DFT results

Task: estimate the DFT (PBEsol) result for C49 HfSi<sub>2</sub> (space group Cmcm, #63).
Answer: electronic DOS in a window of about ±0.4 eV centered on the Fermi energy 0.266 states/eV per atom

Task: estimate the r2SCAN meta-GGA result for Cu<sub>4</sub>Zn<sub>3</sub>Al<sub>2</sub>(10-10) surface (space group P-3m1, #164) (7.2 Å thick) (remark: doubtful: the cells may differ in a second way, such as a distortion that only some of them made, so their differences needn't come from the stated change).
Answer: electronic DOS in a window of about ±0.2 eV centered on the Fermi energy 0.269 states/eV per atom

Task: estimate the r2SCAN meta-GGA result for Li<sub>2</sub>CdSb(1 1 0) surface (space group Fm-3m, #225) (4.7 Å thick).
Answer: ⟨d<sub>NN</sub>⟩ 2.921 angstrom, geometric slab thickness excluding atomic radii 2.787 angstrom and shortest interatomic distance 2.912 angstrom

Q: What does r2SCAN meta-GGA give for an Al<sub>In</sub> center in InTe (space group Fm-3m, #225) (site fraction 1/16)?
A: The substitutional energy is 0.37 eV.

Q: What does r2SCAN meta-GGA give for Ba<sub>2</sub>SnTe<sub>3</sub>(0 0 1) surface (space group C2/c, #15) (18.1 Å thick)?
A: The EA is 2.17 eV.

Task: estimate the DFT (PBEsol) result for a neutral O vacancy (next to 1 Pt and 2 Sn) in a sheet of SnPt2O6 (27-atom cell, from the pure elements).
Answer: formation energy 3.28 eV

Task: estimate the HSE06 hybrid DFT result for Sn substituting for Ta in Mg2TaN3 (space group C2/m) (1 in 6).
Answer: calculated largest E<sub>g</sub> near the Fermi energy 2.441 eV and calculated gap between the highest occupied and lowest unoccupied levels 0.000 eV

Task: estimate the r2SCAN meta-GGA result for a Sc<sub>Hf</sub><sup>0</sup> center (site 1 of 2) in Sc<sub>3</sub>InHf<sub>2</sub>N<sub>6</sub> (space group Pm, #6) (pure-element reservoirs, 24-atom supercell) (remark: doubtful).
Answer: formation energy -0.73 eV